DFT results

Q: What does HSE06 on r2SCAN geometries give for a Ga atom (bonded to 4 O; 3.90 Å from the defect) at interstitial H (charge -1; as a hydroxyl; nearest metals In at 2.6 Å, In at 2.7 Å, Ga at 2.8 Å, In at 2.8 Å and In at 3.0 Å) in amorphous InGaZnO4 (cooled at 270 K/ps) (remark: such values missed their lab check; a learned potential made the glass; metals trap two of the electrons, and in HSE06 such forms are almost never as stable as charge +1; includes a lasting rearrangement of the glass)?
A: The quadrupole interaction constant C_Q of the ⁷¹Ga nucleus is 14.8 MHz.